DFT results

With DFT-r2SCAN, we obtain for Sc2FeSnSi (space group C2/m) a number of electrons in occupied 5p states per Sn atom of 3.3, a tin 5p band centre (filled states only, Fermi level at zero) of -2.65 eV, a number of electrons in occupied 3p states per Si atom of 3.2 and a silicon 3p band centre (filled states only, Fermi level at zero) of -3.35 eV.

Calculations on Ta3WTe2S6 (space group #44) with r2SCAN+rVV10 yield a real permittivity ε′ at 633 nm of 9.5 and an ε″(633 nm) of 3.5.

Calculations on HfZrCoSi2 (space group C2/m) with DFT-r2SCAN yield a N(EF) of 0.36 per eV per atom.

Calculations on Hf2CoIr (space group #123) with DFT-r2SCAN yield an elastic modulus c11 of 199 GPa, an elastic modulus c12 of 200 GPa, an elastic modulus c13 of 141 GPa, an elastic modulus c33 of 288 GPa, an elastic modulus c44 of 87.4 GPa and an elastic modulus c66 of 84.8 GPa.

Calculations on C8H12CuN18O6 (space group P-1) with r2SCAN+rVV10 yield an average Bader charge of Cu of 1.22 e, an average Bader charge of C of 0.57 e, an average Bader charge of O of -0.58 e, an average Bader charge of N of -0.30 e and an average Bader charge of H of 0.25 e.

Calculations on CaRhIn (space group #62) with DFT-r2SCAN yield an interband ε2 at 3 eV of 9.5 and an interband ε2 at 5 eV of 3.9.

With DFT-HSE06, we obtain for IrF5 (space group C2/c) a magnitude of the largest Ir magnetic moment within atomic spheres of 0.89 μB and a magnitude of the largest F magnetic moment within atomic spheres of 0.20 μB.

Calculations on La3Ni2In7 (space group #65) with DFT-r2SCAN yield an optical absorption per unit volume of a small spherical particle in water between 400 and 700 nm of 19 μm²/μm³ and an optical absorption per unit volume of a small spherical particle in water between 700 and 1350 nm of 5.6 μm²/μm³.

With DFT-r2SCAN, we obtain for Rb2TlCu2F7 (space group I4/mmm) a calculated SOC-corrected band gap of 0.00 eV.

Calculations on NaCu2U2S6 (space group P-1) with DFT-r2SCAN yield a mean atomic volume of 23.0 A^3/atom.

With DFT-r2SCAN, we obtain for Mg4AuSn2 (space group #65) a shortest Mg–Au bond length of 2.77 Å and a shortest Mg–Sn bond length of 2.97 Å.

Calculations on BaLuAgSe2S (space group #63) with r2SCAN+rVV10 yield a zz component of the Lu electric-field-gradient tensor in its principal axis system of 5.74 ×10²¹ V/m², a quadrupole asymmetry parameter for lutetium of 0.20, a magnitude of CQ(Lu) of 485 MHz, a maximum lutetium nuclear quadrupole resonance (NQR) frequency of 103 MHz, a zz component of the Se electric-field-gradient tensor in its principal axis system of 8.64 ×10²¹ V/m² and a quadrupole asymmetry parameter for selenium of 0.38.

With r2SCAN+U, we obtain for LaCu3Co4O12 (space group #204) a bulk modulus B of 240 GPa.

Calculations on SrCuRuO5 (space group #15) with DFT-r2SCAN yield a magnetic moment of 0.12 μB/atom.

With DFT-r2SCAN, we obtain for Rh2InSn (space group #139) a Bader volume averaged over Rh sites of 17.8 Å3, a Bader volume averaged over In sites of 14.8 Å3 and a Bader volume averaged over Sn sites of 16.3 Å3.

Calculations on Na3Bi2NpSe6 (space group #12) with DFT-HSE06 yield a calculated band gap Eg of 2.20 eV.

Calculations on AgScTe2 (space group #10) with r2SCAN+rVV10 yield an average Bader charge of Ag of 0.21 e, an average Bader charge of Sc of 1.69 e and an average Bader charge of Te of -0.95 e.

Calculations on Pd2SnO6 (space group #12) with r2SCAN+rVV10 yield a distance to the convex hull of 102 meV/atom, a crystal binding energy relative to isolated atoms of 4.16 eV atom⁻¹, a mass per unit volume of 6.71 g/cm³ and an E_form (SOC) of -0.887 eV atom⁻¹.

Calculations on V2Fe3Ni4 (space group #12) with DFT-r2SCAN yield an E_f of -0.11 eV atom⁻¹.

Calculations on double perovskite Ca3ReO6 with DFT-r2SCAN yield a magnetic moment of 0.00 μB/atom.

Calculations on TiTa2W8 (space group #12) with DFT-r2SCAN yield an E_f of -0.07 eV atom⁻¹.

With r2SCAN+rVV10, we obtain for C13H16N4OS (space group P-1) a mean atomic volume of 9.2 A^3/atom.

Calculations on La4Ni2Au5 (space group #10) with DFT-r2SCAN yield a shortest Ni–Ni bond length of 2.36 Å, a shortest Ni–Au bond length of 2.62 Å, a shortest Au–Au bond length of 2.87 Å and a shortest La–Ni bond length of 2.93 Å.

Calculations on Ti2TaSe6 (space group #162) with r2SCAN+rVV10 yield a bare Drude plasma energy of 2.89 eV, a minimum Drude plasma frequency over polarization directions of 1.08 eV, a lowest volume plasmon energy Ep of 20.25 eV, a solar absorptance αs (opaque) of 59 %, a T_lum (film thickness 10 nm) of 55 % and a spectral width of the hyperbolic regime of 0.10 eV.

With DFT-r2SCAN, we obtain for PtCuSi (space group #216) a mean atomic volume of 14.6 A^3/atom.

Calculations on Ba2Ag5In5 (space group #47) with DFT-r2SCAN yield a bare Drude plasma energy of 4.34 eV, a minimum Drude plasma frequency over polarization directions of 3.46 eV, a lowest volume plasmon energy Ep of 9.38 eV, a negative of the ratio of the real to the imaginary part of the permittivity at 633 nm of 0.54, a solar absorptance αs (opaque) of 32 % and a T_lum (film thickness 10 nm) of 26 %.

Calculations on YCu3S3 (space group #148) with GW (G0W0@r2SCAN) yield a QP renormalization factor Z_VBM of 0.73 and a Z factor at the conduction band edge of 0.77.

Calculations on LiAgPdF6 (space group #163) with DFT-r2SCAN yield a shortest Pd–F bond length of 1.94 Å, a shortest Li–F bond length of 2.03 Å and a shortest Ag–F bond length of 2.35 Å.

Calculations on Y2Au6In (space group #164) with DFT-r2SCAN yield a DOS at EF with SOC of 0.39 per eV per atom.

Calculations on V3Zn2C (space group P4132) with DFT-r2SCAN yield a zz component of the V electric-field-gradient tensor in its principal axis system of 8.99 ×10²¹ V/m², a quadrupole asymmetry parameter for vanadium of 0.86, a magnitude of CQ(V) of 11.3 MHz, a maximum vanadium nuclear quadrupole resonance (NQR) frequency of 2.23 MHz, a zz component of the Zn electric-field-gradient tensor in its principal axis system of -2.21 ×10²¹ V/m² and a quadrupole asymmetry parameter for zinc of 0.00.

With r2SCAN+U+rVV10 shifted to the HSE06 gap, we obtain for CsMnIn2Cl5 (space group #140) a refractive index extrapolated to infinite wavelength of 1.99, a high-frequency dielectric constant ε∞ of 3.97, a RI at 589 nm of 2.08, a long-wavelength Δn of 0.039, a birefringence at 589 nm of 0.055 and an Abbe no. of 15.

Calculations on Ca3LaSi8 (space group #115) with DFT-r2SCAN yield a zz component of the La electric-field-gradient tensor in its principal axis system of -1.27 ×10²¹ V/m², a quadrupole asymmetry parameter for lanthanum of 0.00, a magnitude of CQ(La) of 6.33 MHz and a maximum lanthanum nuclear quadrupole resonance (NQR) frequency of 1.36 MHz.